Computed values

* La2CCl2 (P-3m1, No. 164): HSE06+D3(BJ) computed direct gap E_g,dir 1.054 eV, hole effective mass (harmonic mean over directions) 1.953 mₑ, VRH shear modulus G 22.10 GPa, Young's modulus (Voigt–Reuss–Hill average) 56.49 GPa, second-order elastic constant C11 103.8 GPa, second-order elastic constant C12 42.08 GPa